When wurtzite AlN with Gd on 16.7% of the cation sites ((0001) film at +1% biaxial strain, one quasi-random Al40Gd8N48 cell) is calculated with r²SCAN+rVV10, the V/N_cation is 23.31 Å^3, the c/a ratio is 1.554, the ū (cell-averaged internal parameter) is 0.3887 and the half the trace of the in-plane stress tensor (tensile positive) is 3.5 GPa.